Simulation summary

germanous oxide in Pbcm, #57 was studied in r2SCAN+rVV10, where its monolayer thickness excluding van der Waals radii equals 2.34 Å, its center-to-center distance between adjacent layers in the bulk equals 5.42 Å and its shortest distance between atoms in adjacent layers equals 3.68 Å.

FeVSe₂ in P2₁/c, #14 was studied in r2SCAN+rVV10, where its calculated Eg (monolayer) equals 0.23 eV.

Within HSE06 hybrid DFT, the (011) Ba₃TaAs₃O surface in Pnma, #62 (BaAs-terminated, with BaAs and TaO beneath, from the bulk band edges) is found to have a conduction band minimum below the vacuum level of 2.11 eV.

Within r2SCAN+U, the (101̄) Ca₂CoSbO₆ surface in P2₁/c, #14 (terminated by 2 O, with O beneath) is found to have an outward shift δz of outer O atoms with respect to mid-slab of -0.19 Å.

the (111) Gd₄Zr₃O₁₂ surface in P1̄, #2 (O-terminated, with O and O beneath) was studied in r2SCAN meta-GGA, where its occupied surface-state energy relative to the VBM equals 0.25 eV and its tensile surface stress τ averaged over in-plane directions equals 3.0 N/m.

The Zr_Hf-Al_Hf associate in polar orthorhombic hafnium(IV) oxide in Pca2₁, #29 was studied in r2SCAN meta-GGA (remark: the host may rearrange around Al_Hf–Zr_Hf(+2)), where its (2+/+) double donor level above the valence band equals -0.22 eV.

The S_C-N_C associate in cubic diamond (carbon) was studied in HSE06 hybrid DFT, where its complex binding energy (energy released on pairing) for EF at the VBM equals -2.14 eV, its complex binding energy (energy released on pairing) for EF at midgap equals 2.39 eV and its complex binding energy (energy released on pairing) for neutral pair from neutral constituents equals 2.60 eV.

Interstitial In in In2(CN2)3 in R-3c was studied in r2SCAN with HSE06 band edges (remark: further charges may be stable), where its (3+/+) transition level above the valence band equals 1.59 eV and its (3+/+) transition level below the conduction band equals 1.77 eV.